Simulation summary

Compound & Symmetry & Method & Result \\
\hline
MgCd2Te3 & P3m1 & DFT (PBE) & unit cell dimension a 4.658 Å; c-axis lattice parameter 11.38 Å; ρ_calc 4.907 g/cm^3; avg. NN distance r_NN 2.842 Å; shortest interatomic distance 2.819 Å \\
tin disulfide & Fd-3m & DFT (PBEsol) & unit cell dimension a 10.35 Å \\